When a neutral vacant selenium site (VSe) (site 1 of 2) in Sn₂S₂SeTe (space group P1) (supercell of 24 atoms) is calculated with vdW-DF2, the density of states N(E) averaged over approximately EF ± 0.4 eV is 0.334 states/eV per atom.
We ran DFT-PBEsol on iron at the copper position (FeCu) in SnCu₃ (space group P6₃/mmc) (substitution level 1/18) and found that its density of states N(E) averaged over approximately EF ± 0.4 eV is 0.361 states/eV per atom, its near-EF spin polarization is -22.85 %, its net spin magnetic moment per cell is 2.568 μB and its largest single-site spin moment (m_max) is 2.249 μB.
We ran DFT (LDA) on neutral interstitial silicon (Siᵢ) in SnSiGe₂ (space group P3m1) (supercell of 36 atoms) and found that its density of states N(E) averaged over approximately EF ± 0.4 eV is 0.198 states/eV per atom.
We ran DFT-PBEsol on Sn substituting for Ni in pyrite-type NiS2 (space group Pa-3) (12.5% Sn) and found that its density of states N(E) averaged over approximately EF ± 0.4 eV is 0.673 states/eV per atom.
We ran DFT-PBE on Al₄CaBa (space group Pmmm) and found that its density of states N(E) averaged over approximately EF ± 0.4 eV is 0.641 states/eV per atom.
When neutral carbon at an interstitial site (Cᵢ) in Cu₆RhIr (space group P-6m2) (supercell of 24 atoms) is calculated with DFT-PBEsol, the density of states N(E) averaged over approximately EF ± 0.4 eV is 0.632 states/eV per atom.
When Ga substituting for Si in BaAlSi (space group P-6m2) (12.5% Ga) is calculated with AM05, the density of states N(E) averaged over approximately EF ± 0.4 eV is 0.535 states/eV per atom.
When boron at the carbon position (BC) in Hf₂CN (space group P4/mmm) (dopant: B, 25%) is calculated with DFT-PBEsol, the density of states N(E) averaged over approximately EF ± 0.4 eV is 0.227 states/eV per atom.